DFT results

Within LDA, AlB2-type titanium diboride in P6/mmm, hexagonal (remark: doubtful: it includes the strain energy of another functional's geometry) is found to have an energy of formation of -1.15 eV/atom. Measurements on it find a formation enthalpy of -70 kcal/mol (hexagonal).
Within HSE06, CsKNaP in P-3m1 is found to have a theoretical band gap of 0.75 eV.
Within HSEsol, neutral Ir on the La site (Ir$_{La}$) (site 3 of 3) in La$_7$Ir$_3$ in P6$_3$mc, hexagonal (40-atom cell) is found to have a density of states within about 0.4 eV of the Fermi level of 0.795 states/eV per atom.
Within HISS, CaYO$_2$Cl (010) in C2/m, monoclinic (3.9 Å film) is found to have a theoretical smallest direct gap of 5.552 eV.
The neutral O vacancy (V$_{O}$) (site 1 of 4) in Sc$_3$GaO$_6$ in Cmc2$_1$, orthorhombic (40-atom cell) was studied in HSE06, where its theoretical widest gap near the Fermi level equals 3.459 eV and its theoretical gap between filled and empty levels equals 3.459 eV.
Within r²SCAN+rVV10, Hf$_{13}$Re$_2$Te$_{10}$ in C2/m, monoclinic (middle pair) (remark: doubtful) is found to have an interaction energy of the pair (negative for attraction) of 0.346 eV.
BaCuGe$_3$ (100) in I4mm, tetragonal (9.0 Å film) was studied in TM, where its work function equals 3.51 eV.
Within PBEsol, ordered ZnSn$_{0.5}$Ge$_{0.5}$WO$_6$ in P$\bar{3}$, trigonal is found to have a volume of 10.7 Å³/atom.
Within HSE06, neutral C at an interstitial site (C$_{i}$) in Mg$_{14}$YSn in Amm2, orthorhombic (32-atom cell, from the pure elements) (remark: doubtful: it includes the strain energy of another functional's geometry) is found to have a defect formation energy of 0.49 eV.
Within BEEF-vdW, ordered Ba$_{0.5}$Sr$_{0.5}$Au$_2$ in Immm, orthorhombic is found to have a density of states within about 0.2 eV of the Fermi level of 0.305 states/eV per atom.
Within PBEsol, GdPt$_2$Si$_2$ (100) in P4/nmm, tetragonal (8.3 Å film) is found to have a density of states within about 0.2 eV of the Fermi level of 0.443 states/eV per atom, a spin polarisation near the Fermi level of -20.19 % and a largest spin moment on one atom of 6.971 μB.
Within HSE06, CaNi$_4$Sn$_2$ (101) in I4/mcm, tetragonal (10.9 Å film) is found to have a work function of 3.89 eV.
Within r²SCAN+D3(BJ), a sheet of Cu2SnCl6 in R3 (2 layers) is found to have a mean electron mass of 0.48 m_e.
Within SevenNet-0 (machine-learned potential), Li substituting for Mg in CaMgAg4 in F-43m (1 in 4) is found to have a substitution energy of -0.01 eV.
The (100) surface of NbNiSi2 in P4/nmm (5.3 Å film) was studied in TM, where its density of states within about 0.2 eV of the Fermi level equals 0.839 states/eV per atom and its largest spin moment on one atom equals 0.002 μB.
Within PET-OMat-S (machine-learned potential), a Pb dopant on an Al site (Pb$_{Al}$) (site 4 of 4) in Al$_3$P$_2$As in P$\bar{4}$m2, tetragonal (1 in 24) is found to have a substitution energy of 1.86 eV.